DFT results

When gaseous CuC9H19N2O in the saturated vapor over solid Cu2(C9H19N2O)2 (C9H19N2O has SMILES CCOC(=NC(C)C)[N-]C(C)C) (molecular crystal, space group P21/c, 2 formula units per primitive cell) is calculated with PBE0-D4//rev-vdW-DF2 (remark: the same calculation in rev-vdW-DF2 missed its lab check on differences between like compounds; melting and decomposition are ignored; this method overstates metal-organics' vapor pressures, on average over tenfold; a very soft mode may overstate the entropy and pressure), the gas-phase mole fraction at the 1 Torr saturation temperature is 7.3e-25. When the second transition state in the aqueous cleavage of the Si-O bond of Si(CH2OH)(OH)2-OSiH3 (a cluster model of a low-k film or a silane's monolayer) by water (3 further explicit waters, in pure water, associative path; at this point: Si-O breaks and H transfer) is calculated with ωB97M-V/SMD//B3LYP-D4, the Wiberg bond order between the central Si and the leaving O is 0.35, the q_IAO(central Si) is 1.76 e and the charge of the departing O atom in the intrinsic atomic orbital basis is -0.91 e. When a Zr atom (in C6H17N2OZr; bonded to 2 N and O, and to 2 O of the surface) of the adsorbed product of the step O-Zr(NEtMe)3* + H2O → O-Zr(NEtMe)2(OH)* + HNEtMe (earlier: Zr(NEtMe)4 binds at O-H and loses NEtMe as HNEtMe) on hydroxylated h-La2O3(0001) with 10.0 OH nm⁻² (coverage 0.83 per nm²) is calculated with r2SCAN ΔSCF on r2SCAN+rVV10 geometries (remark: not checked against measurements; one of several forms of this termination; the surface is metastable, as it has a lower form; the product may have lower forms; less sure for a transition metal in a compound), the initial-state part of the Zr 3d5/2 shift (relative to Zr bonded to 4 N in gaseous Zr(NEtMe)4) is -0.17 eV. When the (H_i + Y_Zr) complex in monoclinic O2Zr in #14 (charge -1, spin 1/2, about C1 symmetry, nucleus: Zr with 7 O at 2.14 to 2.26 Å and 1 H at 2.35 Å, with the most spin) is calculated with HSE (remark: this charge is never the stable one), the net unpaired spin inside the atomic Voronoi polyhedron is 0.365 electrons, the s contribution to the site's PAW-sphere spin magnetisation is 0.032 electrons, the d contribution to the site's PAW-sphere spin magnetisation is 0.271 electrons and the f-projected spin magnetization within the atom's PAW sphere is 0.001 electrons.